compound; case; functional; remark; transition-state energy relative to the adsorbed state [eV]; apparent barrier (transition state vs. separated reactants) [eV]
amorphous HfO2 with 6.7 OH/nm²; reaction O-H* + Ru(EtCp)(dmpd) → O-Ru(dmpd)* + EtCpH (Ru(EtCp)(dmpd) = (2,4-dimethylpentadienyl)(ethylcyclopentadienyl)ruthenium), 1.19 nm² surface unit cell; HSE06-D3(BJ)//r2SCAN+rVV10; "r2SCAN+rVV10 missed its lab check on barriers; crowded by its periodic images; one patch of a glass that a learned potential made"; 2.37; 0.74